{"formula": "HfTi3", "sg": "Imm2", "case": "(100) surface, 9.0 Å film", "xc": "r2SCAN", "specific surface energy [J/m^2]": 1.96}
{"formula": "β-Ag2Te", "sg": "P21/c", "case": "(010) surface, 6.8 Å film", "xc": "PET-MAD-S 1.6 (machine-learned potential)", "specific surface energy [J/m^2]": 0.24}
{"formula": "Cu2CoO3(100) surface", "sg": "Pmmn", "case": "7.6 Å film", "xc": "PBE", "remark": "not the ground state", "specific surface energy [J/m^2]": 0.54}
{"formula": "NbW3(010) surface", "sg": "Cmmm", "case": "9.0 Å film", "xc": "PET-OMat-S (machine-learned potential)", "specific surface energy [J/m^2]": 2.96}
{"formula": "IrBi2(010) surface", "sg": "P2_1/c", "case": "10.2 Å film", "xc": "PET-OMat-S (machine-learned potential)", "specific surface energy [J/m^2]": 0.61}
{"formula": "K2PtS2(010) surface", "sg": "Immm", "case": "10.3 Å film", "xc": "PET-OMat-S (machine-learned potential)", "specific surface energy [J/m^2]": 0.46}
{"formula": "Ba2N", "sg": "R-3m", "case": "(11-20) surface, 3.9 Å film", "xc": "PET-OMat-S (machine-learned potential)", "specific surface energy [J/m^2]": 0.11}
{"formula": "TiPdSi2(100) surface", "sg": "Pmn2_1", "case": "5.9 Å film", "xc": "PW91", "remark": "doubtful: it includes the strain energy of another functional's geometry", "specific surface energy [J/m^2]": 1.08}